cubic titanium(III) nitride (Fm-3m, cubic), solute Os atoms, chemical potentials bounded by the elemental phases or spontaneous vacancy formation, competing compounds not considered | optB86b-vdW on r2SCAN geometries (remark: the same calculation in r2SCAN missed its lab check) | equilibrium activation energy of diffusion by Ti vacancies, from its most stable site (Ti-rich) 5.81 eV | equilibrium activation energy of diffusion by N vacancies, from its most stable site (Ti-rich) 4.07 eV | equilibrium activation energy of diffusion by Ti vacancies, from its most stable site (N-rich) 3.29 eV | equilibrium activation energy of diffusion by N vacancies, from its most stable site (N-rich) 11.62 eV
wurtzite gallium mononitride (P6_3mc, hexagonal), Pt replacing Ga (PtGa), charge +1, spin 1, about Cs symmetry, nucleus: N with 3 Ga at 1.95 to 1.96 Å and 1 Pt at 2.11 Å, 2.11 Å from the atom with the most spin | HSE06 hybrid DFT (remark: the ground state is unsure) | isotropic ¹⁴N hyperfine coupling a 18.5 MHz | axial ¹⁴N hyperfine coupling b (A∥ = a + 2b) 6.76 MHz | quadrupole coupling eQVzz/h of ¹⁴N 1.59 MHz | field-gradient asymmetry η 0.14 | net spin on the atom (in its Voronoi cell) 0.335 electrons | net s spin on the atom (in its PAW sphere) 0.016 electrons
WSi2 (I4/mmm), dissolved K, rich limits set by the pure elements or spontaneous vacancies, ignoring other compounds | optB86b-vdW on r2SCAN geometries (remark: the same calculation in r2SCAN missed its lab check; may not be converged with the cell's size; this route is in doubt) | equilibrium activation energy of diffusion by Si vacancies, from its most stable site (W-rich) 1.79 eV | equilibrium activation energy of diffusion by Si vacancies, from its most stable site (Si-rich) 2.31 eV
a-Si:H with 10 at.% H (H12Si108 model), one NH3 molecule, at one cell's bottleneck, in a ring of 16 Si atoms, centred 0.81 Å from the nearest atom of the undisturbed glass, closest contact H to H 1.64 Å | PBE0-D3(BJ) on r2SCAN+rVV10 geometries (remark: not checked against measurements; a learned potential made the glass; for the intact gas, which may also react with the glass) | barrier to permeation (highest point of the easiest path through the glass, relative to the free gas) 0.93 eV | barrier to diffusion (highest point of the easiest path through the glass, relative to the lowest site) 2.39 eV
product complex (PC) for the ligand exchange Zr(CH3)F3(g) + Al(CH3)3(g) → Zr(CH3)2F2(g) + Al(CH3)2F(g), singlet state | r2SCAN-D4//ωB97X-D3(BJ) (remark: not checked against measurements) | enthalpy at 298 K relative to the separated reactants -123.2 kJ/mol
orthorhombic YCoGe2 (Cmcm, orthorhombic) | r2SCAN meta-GGA (remark: not checked against measurements) | share of the Fermi surface area (open sheets) 99 %
clean monoclinic HfO2(001) slab, B atom (in BF2; bonded to 2 F, and to 2 O of the surface) of reacted BF3 (split into BF2 (on Hf and O) and F (on Hf)), θ = 0.95 nm⁻² | r2SCAN ΔSCF on r2SCAN+rVV10 geometries (remark: its lab check passed, but had no case like this; the surface is metastable, as it has a lower form; other products may be lower) | core-level B 1s binding energy (from the vacuum level of the adsorbate-free surface, calibrated to one measured line) 199.21 eV
the reaction TaH(Cp)* → TaH* + (Cp)* on N-terminated ε-TaN(10-11) | rev-vdW-DF2 (remark: this method missed its lab check; a much lower path may exist; only an estimate, as no saddle converged) | activation barrier from the adsorbed reactant 2.19 eV
Zn_Al near the a-Al2O3/a-InGaZnO4 interface, a-Al2O3 side, 0.9 Å from interface 1, site with 4 O nearest neighbors | HSE06 hybrid DFT (remark: one site in one model; shallow levels aren't counted; includes a wider rearrangement of the stack) | stable charge with the Fermi level at the VBM of amorphous InGaZnO4 1 e | stable charge with the Fermi level at the CBM of amorphous InGaZnO4 -1 e
baddeleyite (zirconium(IV) oxide), Zr interstitial (Zr_i), spin state with total moment 1 μB for defect charge +3 and 0 μB for defect charge +2 | HSE06 hybrid DFT (remark: such energies were too low in their lab check) | vertical emission energy if radiative (electron capture at charge +3) 0.91 eV | vertical photoionization energy (electron release from charge +2) 2.41 eV
anatase titanium(IV) oxide (I4_1/amd, tetragonal), vanadium replacing Ti, charge +2, spin 1/2, about C1 symmetry, nucleus: Ti with 6 O at 1.84 to 2.07 Å, 2.07 Å from the atom with the most spin | DD-PBE0 on HSE06 geometries (remark: a lower, rearranged state exists) | net spin on the atom (in its Voronoi cell) -0.024 electrons
w-aluminium nitride, N-Ga pair (N_i–Ga_Al), charge +2, spin 1/2, about C1 symmetry, nucleus: N with 1 N at 1.18 Å and 2 Al at 1.95 to 2.00 Å, part of the defect, 1.18 Å from the atom with the most spin | PBEsol on HSE06 geometries | isotropic ¹⁴N hyperfine coupling a -1.29 MHz | axial ¹⁴N hyperfine coupling b (A∥ = a + 2b) 15.1 MHz | quadrupole coupling eQVzz/h of ¹⁴N 3.80 MHz | net spin on the atom (in its Voronoi cell) 0.258 electrons
hydroxylated hexagonal La2O3(0001) with a surface OH concentration of 10.0 × 10¹⁴ cm⁻², C atom (in C2H3O2; bonded to 2 O and C) of reacted acetic acid (split into C2H3O2 (on La) and H (on O)), θ = 0.83 nm⁻² | HSE06 ΔSCF on r2SCAN+rVV10 geometries (remark: not checked against measurements; one of several forms of this termination; the surface is metastable, as it has a lower form; other products may be lower; a little less sure, as it converged slowly) | core-level C 1s binding-energy shift (relative to C bonded to 2 O and C in gaseous AcOH) -2.84 eV
polar orthorhombic (Pca21) Hf0.5Zr0.5O2 with Ce on 12.5% of the cation sites, clamped to the polar phase's (111) plane at +2% biaxial strain, in its own lowest orientation, one quasi-random Hf14Zr14Ce4O64 cell | r2SCAN+rVV10 (remark: not checked against measurements) | shortest edge of the pseudocubic cell 5.139 Å | middle edge of the pseudocubic cell 5.159 Å | longest edge of the pseudocubic cell 5.332 Å
cubic gold dialuminide (Fm-3m, cubic), solute Bi atoms, chemical potentials bounded by the elemental phases or spontaneous vacancy formation, competing compounds not considered | r2SCAN meta-GGA (remark: this method missed its lab check; this route is in doubt) | equilibrium activation energy of diffusion by Al vacancies, from its most stable site (Au-rich) 1.70 eV | equilibrium activation energy of diffusion by Al vacancies, from its most stable site (Al-rich) 3.22 eV
cubic diamond (carbon), substitutional Sb (SbC), q = +1 | PBEsol (partly with r2SCAN force constants) + T-matrix (remark: not checked against measurements; from a small supercell, whose images affect the defect strongly) | lowest resonant phonon-scattering frequency (sharp or broad, from the scattering phase shifts) 6.5 THz
Ruddlesden-Popper-type Sr5Ti4O13 with hafnium substituting for 1 of the titanium atoms in 2 formula units, relaxed to zero stress, space group P1, axes of the undistorted Ruddlesden-Popper cell, a ≤ b | DFT (PBEsol) (remark: not checked against measurements) | lattice constant a 3.902 Å | lattice constant b 3.902 Å | lattice constant c 36.095 Å | volume per formula unit 274.82 Å³ | mean bond angle at the anions that join octahedra 172.6 degrees
a single Ir adatom at an A step (with a square microfacet) of Pd(111) | transition-state theory on RPBE with PBEsol's prefactor (remark: the same calculation in r2SCAN+rVV10 missed its lab check on barriers; the adatom is metastable, as it's lower once it enters or rearranges the surface; functionals disagree on its spin; the slab's magnetism may be an artefact; only a scale, as the barrier is under 3 kT) | rate per path of hopping on the terrace (25 °C) 2.9e+11 s⁻¹ | rate per path of hopping on the terrace (100 °C) 4.3e+11 s⁻¹ | rate per path of hopping on the terrace (250 °C) 6.9e+11 s⁻¹ | rate per path of hopping on the terrace (400 °C) 9e+11 s⁻¹
one V atom on suspended single-layer 1H-WSe2 with a vacancy cluster of one W plus three nearest-neighbour Se atoms, cut from the top face | HSE06+rVV10 on r2SCAN+rVV10 geometries (remark: the same calculation in r2SCAN+rVV10 missed its lab check) | binding energy (at its deepest site, against the free atom, positive if bound) 5.31 eV | energy relative to an adatom on the pristine sheet (at its deepest site) -4.09 eV
low-cristobalite SiO2(101) carrying 4.9 single (Q³) SiOH groups per 100 Å², reaction Zn-O-H* + InMe3 → Zn-O-InMe2* + CH4 (next cycle's ligand exchange; following O-H* + ZnMe2 → O-ZnMe* + CH4 and then O-ZnMe* + H2O → O-Zn(OH)* + CH4; the grafted Zn is bonded to one O and one OH of the surface), 1.63 nm² supercell | rev-vdW-DF2//r2SCAN+rVV10 (remark: not checked against measurements) | adsorption energy before reaction (negative if bound) -0.85 eV
zinc-blende GaP (F-43m), Zr on Ga's site, net spin 0 μB at charge +1 and 1 μB at charge 0 | DD-r2SCAN (remark: such values missed their lab check) | vertical emission energy if radiative (electron capture at charge +1) 0.93 eV | vertical photoionization energy (electron release from charge 0) 1.13 eV | vertical emission energy if radiative (hole capture at charge 0) 1.22 eV | vertical photoionization energy (hole release from charge +1) 1.43 eV
second intermediate in the aqueous cleavage of the Si-O bond of Si(OH)2-O in the ring Si(OH)2O(SiH2O)2 (a cluster model of strained SiO2) by HF with HCl, 3 further explicit waters, etchant at 1 mol/L, its parts already together, associative path; at this point: adduct | ωB97M-V/SMD//B3LYP-D4 | Si-O Wiberg bond order (bond to the leaving group) 0.51 | intrinsic atomic orbital charge on the central Si 1.92 e | intrinsic atomic orbital charge on the leaving O -1.00 e | Si-F Wiberg bond order (new bond) 0.49
amorphous In-Ga-Zn-O (In:Ga:Zn = 1:4:1), Ga atom (bonded to 4 O; 2.84 Å from the defect) at interstitial H (charge -1; as a hydroxyl; nearest metals Ga at 2.4 Å, Ga at 2.6 Å, Zn at 2.7 Å, Ga at 2.8 Å and In at 3.0 Å) | r2SCAN meta-GGA (remark: such values missed their lab check; a learned potential made the glass; it may ionize in a larger cell; metals trap two of the electrons, and in HSE06 such forms are almost never as stable as charge +1) | quadrupole coupling C_Q of ⁷¹Ga -7.4 MHz | field-gradient asymmetry η 0.71
breaking of the Ge–O bond of cluster Ge(GeH3)(OH)2–OGeH3 (model of the native oxide on germanium) by HCl in water, 1 M pre-complexed etchant, +3 explicit H2O, associative route | ωB97M-V/SMD//B3LYP-D4 (remark: this method missed its lab check) | Gibbs energy of the reactant complex relative to the separated reactants (25 °C) 7.0 kJ/mol | Gibbs energy of the first transition state relative to the separated reactants (Ge-Cl forms and H transfer, 25 °C) 17.5 kJ/mol | Gibbs energy of the intermediate relative to the separated reactants (adduct, 25 °C) 9.3 kJ/mol | Gibbs energy of the second transition state relative to the separated reactants (Ge-O breaks, 25 °C) 16.0 kJ/mol | Gibbs energy of the product complex relative to the separated reactants (25 °C) 8.7 kJ/mol
bond scission CH3CH(CH3)OH* → CH3C(CH3)OH* + H* on Mo(110) bearing 1.1 coadsorbed toluene per nm², surface cell area 1.75 nm² | harmonic transition-state theory on rev-vdW-DF2 (remark: this method missed its lab check on clean surfaces' barriers; may be too fast, as any rise to the separated fragments isn't counted) | log10 of the forward rate constant in s⁻¹ (200 °C) 4.8 | log10 of the forward rate constant in s⁻¹ (300 °C) 6.1 | log10 of the forward rate constant in s⁻¹ (400 °C) 7.0
hexagonal boron nitride, vacancy-Mg pair (VN–MgB), at the measured lattice, charge +1, spin 1/2, about Cs symmetry, nucleus: B with 3 N at 1.42 to 1.47 Å, 1.42 Å from the atom with the most spin, mean of 2 alike | PBEsol on HSE06 geometries | isotropic ¹¹B hyperfine coupling a 3.67 MHz | axial ¹¹B hyperfine coupling b (A∥ = a + 2b) 4.11 MHz | quadrupole coupling eQVzz/h of ¹¹B 3.37 MHz | net spin on the atom (in its Voronoi cell) 0.016 electrons
oxygen vacancy in amorphous In–Ga–O (In:Ga = 3:1), number of atoms: 180, sample index: 2 | HSE06 + transition-state theory with r2SCAN prefactors (remark: a learned potential made the glass; not checked against measurements) | log10 of the diffusivity's Arrhenius prefactor in cm²/s (charge +2, 100 to 400 °C) -0.5
hexagonal Ti2AlN (P6_3/mmc, hexagonal), Pt replacing N (PtN) | r2SCAN meta-GGA (remark: not checked against measurements) | solution energy (against bulk Pt and N2) 7.64 eV
adsorbate-free W(110), Cl atom (bonded to 3 W of the surface) of the adsorbed product of the step SiCl4 → SiCl3* + Cl*, θ = 0.88 nm⁻² | RPBE ΔSCF on r2SCAN+rVV10 geometries (remark: its lab check passed, but had no case like this; the product may have lower forms) | core-level Cl 2p3/2 binding energy (from the Fermi level, calibrated to one measured line) 199.58 eV
Eu:HfO2 in the antipolar Pbca phase, 18.8 cation% Eu, with compensating V_O on 4.69% of O sites, zero stress, one Hf26Eu6O61 special quasirandom structure (SQS) | HSE06 on r2SCAN+rVV10 geometries (remark: not checked against measurements; a more distorted form of the stress-free antipolar phase is lower; 4f levels left out) | calculated band gap (counting any defect levels) 5.48 eV
Si–F bond-breaking reaction of Si(OH)3-F with water in the aqueous phase, associative pathway in pure water, 2 extra explicit H2O | ωB97M-V/SMD//B3LYP-D4 (remark: this method missed its lab check; the change with temperature is unreliable) | Gibbs energy barrier at 80 °C (largest rise from the reactants or any minimum reached first) 88.7 kJ/mol | log10 of the Eyring rate per bond in s⁻¹ (80 °C, in pure water) -0.3 | Gibbs energy barrier at 160 °C (largest rise from the reactants or any minimum reached first) 104.2 kJ/mol | log10 of the Eyring rate per bond in s⁻¹ (160 °C, in pure water) 0.4
amorphous In-Ga-Zn-O (In:Ga:Zn = 2:3:1), Ga atom (bonded to 4 O at 1.79 to 1.95 Å), pristine structure from quench run 4 | r2SCAN with semicore states (remark: such values missed their lab check; a learned potential made the glass) | quadrupole coupling C_Q of ⁷¹Ga -19.4 MHz